{"compound": "Tl2RuCl2Br4", "space_group": "C2/m", "system": "-1.5% biaxial strain in the (010) plane", "method": "SOGGA", "mean atomic volume [Å³ per atom]": 26.0}
{"compound": "intermetallic VFePd4", "space_group": "Cmmm, orthorhombic", "method": "GGA-PBEsol", "remark": "doubtful", "mean atomic volume [Å³ per atom]": 13.8}
{"compound": "intermetallic LuCoAl2", "space_group": "Cmcm, orthorhombic", "method": "PBEsol+SOC", "computed bandgap energy [eV]": 0.00}
{"compound": "strontium telluride Sr4Te3", "space_group": "R-3m, rhombohedral", "system": "-1.6% uniaxial strain parallel to [1-100]", "method": "r²SCAN", "mean atomic volume [Å³ per atom]": 41.1}
{"compound": "intermetallic MnPt3Ni4", "space_group": "P4/mmm, tetragonal", "system": "+0.5% (001) biaxial strain", "method": "HSE12s", "remark": "not the ground state", "DOS within ~0.2 eV of EF [states/eV per atom]": 0.297, "near-EF spin polarization [%]": -33.75, "largest single-site spin moment (m_max) [Bohr magnetons]": 4.069}
{"compound": "In3Ga3Se4Te2", "space_group": "Cm", "method": "r2SCAN+D3(BJ)", "ΔHf [eV atom⁻¹]": -0.58}
{"compound": "Sc3PSe2", "space_group": "C2/c, monoclinic", "method": "r²SCAN", "ΔHf [eV atom⁻¹]": -1.85}
{"compound": "cadmium telluride CdTe", "space_group": "P6_3/mmc, hexagonal", "system": "at a pressure of 4 GPa", "method": "GGA-PBEsol", "remark": "doubtful", "DOS within ~0.2 eV of EF [states/eV per atom]": 0.297}
{"compound": "Ag3BrI2", "space_group": "Imm2, orthorhombic", "method": "MS-PBEl", "ΔHf [eV atom⁻¹]": -0.26}
{"compound": "AgZnSeH", "space_group": "R-3m", "method": "DFT-LDA", "ΔHf [eV atom⁻¹]": -0.02}
{"compound": "niobium vanadium boride Nb2V2B3", "space_group": "C2/m, monoclinic", "method": "GGA-PBEsol", "ΔHf [eV atom⁻¹]": -0.39}
{"compound": "intermetallic ScZr3Cu4", "space_group": "I4/mmm, tetragonal", "system": "I4/mmm ordering, 42% unlike pairs", "method": "GAM", "remark": "doubtful: it includes the strain energy of another functional's geometry", "ΔHf [eV atom⁻¹]": -0.02}